Within HSE06, TaAu4 in I4/m is found to have a theoretical E$_g$ of 0.00 eV.